Computed values

crystal & symmetry & system & theory & remark & result \\
\hline
Ca/Zr co-substituted wurtzite AlN with cation-site fractions of 16.7% Ca and 16.7% Zr & - & zero external stress, single Al$_{32}$Ca$_{8}$Zr$_{8}$N$_{48}$ SQS cell, concerted ferroelectric switching via layered hexagonal geometry & LDA & the same calculation in r2SCAN+rVV10 missed its lab check; real films switch at far lower fields & intrinsic E$_{c}$ from the steepest slope of the path (forward) 16.0 MV/cm; intrinsic E$_{c}$ from the steepest slope of the path (backward) 15.4 MV/cm \\
gaseous AlH2(NEt2) & - & name: (diethylamido)dihydridoaluminium & ωB97M-V//ωB97X-D3(BJ) & - & first vertical ionization energy 8.36 eV \\
otherwise Cl-covered Si(001)-2×1 & - & reaction GaCl3(g) → GaCl2* + Cl* (dissociative adsorption) at the two atoms of one dimer (bare Si and bare Si), 2.36 nm² cell & HSE06-D3(BJ)//r2SCAN+rVV10 & r2SCAN+rVV10 missed its lab check on barriers; the saddle may be that of another motion & forward reaction barrier from the adsorbed state 0.47 eV; relative energy of the transition state (zero = separated reactants) -0.75 eV; reverse reaction barrier 1.82 eV \\
reaction Rh(C2H4)2(Cp)* + H* → Rh(C2H4)2* + CpH* on Rh(111) & - & - & optB88-vdW//rev-vdW-DF2 & this method puts whole depositions too far uphill & reaction energy at infinite separation of the adsorbed species -1.32 eV \\
AlN, layered hexagonal, buckling suppressed by constraint, Sc dopant on 16.7% of cation sites & - & ε$_{xx}$ = ε$_{yy}$ = -2% referred to the wurtzite phase's (0001) plane, one SQS realization, Al$_{40}$Sc$_{8}$N$_{48}$ & LDA & not checked against measurements & a-axis length 3.100 angstrom; lattice constant c 4.478 angstrom \\
solid Ga(C4H11N)(Me)Cl2 (C4H11N has SMILES CC(C)(C)N) & - & molecular crystal, space group P212121, 4 formula units per primitive cell, hypothetical packing copied from the Al analogue & r2SCAN+rVV10//rev-vdW-DF2 & the same calculation in rev-vdW-DF2 missed its lab check on differences between like compounds; melting and decomposition are ignored & decadic logarithm of the saturation pressure p$_{sat}$ in Pa at 25 °C -4.0; decadic logarithm of the saturation pressure p$_{sat}$ in Pa at 100 °C 0.0; decadic logarithm of the saturation pressure p$_{sat}$ in Pa at 150 °C 1.9; decadic logarithm of the saturation pressure p$_{sat}$ in Pa at 200 °C 3.4; sublimation temperature T$_{sub}$ at a vapour pressure of 1 mmHg 429 K \\
amorphous indium-zinc oxide (1:1 In:Zn) & - & O atom (bonded to 2 In and 1 Zn; 3.07 Å from the defect) at an O vacancy (charge +2; the missing O was bonded to 4 In; nearest metals In at 1.8 Å, In at 2.3 Å, In at 2.7 Å, In at 2.7 Å and In at 3.4 Å) & r²SCAN & such values missed their lab check; a learned potential made the glass; the structure isn't a minimum in HSE06; includes a lasting rearrangement of the glass & ¹⁷O quadrupolar coupling constant C_Q 5.85 MHz; asymmetry parameter η of the electric field gradient tensor 0.55 \\
clean w-ZnO(10$\bar{1}$0) & - & reaction Zn(dmae)* + Hdmae(g) → Zn(dmae)2* + H* (on O) (dmae = 2-dimethylaminoethoxide) at a top Zn atom (originally bonded to 3 O), cell area 1.34 nm² & RPBE//r2SCAN+rVV10 & not checked against measurements; crowded by its periodic images & ΔE$_{rxn}$ for the ligand-uptake step -0.70 eV \\
periodic (001) heterostructure of rutile-structured TiO$_{2}$ and SiO$_{2}$ & - & period: 5 + 1 cation planes, stress: 0, space group: C2/m, axes: ideal rutile, a ≤ b & PBEsol on r2SCAN+rVV10 geometries & this method missed its lab check & optical dielectric constant ε$_{opt}$ (E ∥ a) 6.58; ε$_{∞}$ (E ∥ b) 6.58; c-axis electronic dielectric constant 7.86 \\
NbPSe & Immm & r2SCAN-relaxed structure, a < b < c & LAK + Boltzmann transport with a constant relaxation time & the same calculation in r2SCAN missed its lab check on Hall coefficients for a constant mean free path; a component's sign depends on the scattering that is assumed; so anisotropic that a polycrystal's value can lie far from the mean & ordinary low-field Hall coefficient R$_{H}$ for B ∥ a at 295 K (negative for electrons) 2.79 ×10⁻¹⁰ m³/C; low-field Hall coefficient R$_{0}$ for H ∥ b at T = 295 K -3.27 ×10⁻¹⁰ m³/C; low-field ordinary R$_{H}$ (295 K, H ∥ c) -3.16 ×10⁻¹⁰ m³/C; direction-averaged initial slope dρ_H/dB of the ordinary Hall resistivity at 295 K (negative if electron-like) -1.21 ×10⁻¹⁰ m³/C \\
N-precovered Ru(0001) (3.9 N per nm²) with adsorbed CHCHCHC & - & A = 1.02 nm² & rev-vdW-DF2 & the layer rearranges into a higher form than its reference, and a lower one may exist; the search may have missed a lower arrangement of the layer & closest C(ads)–Ru(surf) contact 1.97 angstrom; longest intra-adsorbate C-C bond length 1.46 angstrom; r$_{max}$(C–H), adsorbate-internal bonds 1.14 angstrom \\
HfO2 & Pca21 & Ca on Hf's site & r2SCAN with HSE06 band edges + a polaron self-interaction correction & a charge may not be stable; the host's gap may be too narrow; the carriers probably lie mostly on the host's atoms & (-1/-2) CTL above the VBM 1.10 eV; (-1/-2) CTL below the CBM 4.98 eV \\
Y3Ni6Ga2 & Im-3m & r2SCAN structure & LAK & - & average carrier speed at the Fermi level 2.43 ×10⁵ m/s \\
anatase polymorph of TiO$_{2}$ with 1 O-site vacancy and substitution of 2 Ti by Gd per 8 formula units & - & minimum-energy configuration among those examined, symmetry P1, at zero applied stress, ideal anatase axes ordered a ≤ b & PBEsol & not checked against measurements; the anatase cell is probably only metastable; the anatase cell is partly reconstructed & unit-cell dimension a 3.505 angstrom; lattice parameter b 3.714 angstrom; lattice parameter c 10.719 angstrom; V per formula unit 34.61 Å^3; maximum lattice angle deviation from 90° 5.8 degrees \\
wurtzite-structure Al$_{0.75}$Sc$_{0.25}$N with 16.7% of its cation sites occupied by Ga & - & film orientation (0001), -1% biaxial strain, single quasi-random Al$_{28}$Sc$_{12}$Ga$_{8}$N$_{48}$ supercell, mono-domain & r2SCAN+rVV10 & not checked against measurements & piezoelectric constant e$_{33}$ 1.74 C/m²; piezoelectric constant e$_{31}$ -0.71 C/m²; piezoelectric constant e$_{15}$ -0.35 C/m²; piezoelectric stress constant e$_{31}$,f of a clamped thin film -1.50 C/m² \\
low-density amorphous structure of InGaZnO$_{4}$ at 5.24 grams per cubic centimetre & - & Zn atom (bonded to 5 O at 1.96 to 2.22 Å), sample 3, generated by quenching, no defect introduced & r2SCAN with semicore states & such values missed their lab check; a learned potential made the glass & zinc-67 quadrupolar coupling C_Q 25.3 MHz \\
MoO(H$_{2}$O)N_ads → MoON_ads + H$_{2}$O_ads on Mo$_{2}$N(001) (β phase, Mo/N surface termination) & - & - & rev-vdW-DF2 & - & molybdenum-oxygen distance in the activated complex (bond being broken) 2.84 angstrom; TS imaginary mode frequency with a frozen slab (absolute value) 135 cm-1; Bader charge on the adsorbate in the transition state (net) -1.07 e; ZPE correction to the forward barrier -0.04 eV \\
amorphous In-Ga oxide (In:Ga = 1:5) & - & nearest metal to an H on metal at an O vacancy holding one H (charge -1; with two electrons trapped on metals) & LAK ΔSCF on r2SCAN geometries & not checked against measurements; a learned potential made the glass; some sites include a lasting rearrangement of the glass; most sites are probably less stable than at charge +1 & 1σ of the Ga 2p CLS (N = 6 sites with Ga as that atom) 0.19 eV \\
process e⁻ + TiCl$_{3}$(NH$_{3}$) → TiCl$_{3}$⁻ + NH$_{3}$ (DEA, gas phase) & - & - & r2SCAN-D4//ωB97X-D3(BJ) & not checked against measurements & E$_{th}$ (thermochemical, 0 K) -0.67 eV \\
gaseous SnEt2 & - & - & ωB97M-V//PBE0-D3(BJ) & - & spin multiplicity of the ground state 1 \\
SiMe3(OMe) adsorbed on α-cristobalite SiO2(101) with 2.4 OSiMe3 and 2.4 OH per nm² & - & adsorbed without dissociation, 0.61/nm² & r2SCAN+rVV10 & distant slab atoms move, so it may depend on the cell's size; one of several forms of this termination & slab deformation energy 0.33 eV; E$_{def}$(adsorbate) 0.04 eV; interaction energy of the deformed adsorbate and surface -0.98 eV; nonlocal dispersion contribution to the adsorption energy -0.51 eV \\
Nb$_{3}$Cl$_{8}$ & P$\bar{3}$m1 & - & optB88-vdW//rev-vdW-DF2 & open d shells are described poorly without a U; only collinear orders in a small cell were searched & M$_{tot}$ per f.u. 0.00 μ_B; largest local moment 0.24 μ_B \\
SrCd$_{2}$Ga$_{2}$ & I4/mmm & DFT-r2SCAN optimised crystal structure & r2SCAN + SOC & - & G/A (ballistic) across (001) 0.589 ×10¹⁵ S/m²; G/A (ballistic) across (100) 0.450 ×10¹⁵ S/m²; G/A (ballistic) across (110) 0.454 ×10¹⁵ S/m²; G/A (ballistic) across (101) 0.480 ×10¹⁵ S/m²; G/A (ballistic) across (111) 0.467 ×10¹⁵ S/m² \\
reaction MoO$_{2}$I$_{2}$* + B* → MoO$_{2}$I* + BI* on the Mo(321) surface & - & - & optB88-vdW//rev-vdW-DF2 & this method puts whole depositions too far uphill & reaction energy at infinite separation of the adsorbed species 1.29 eV \\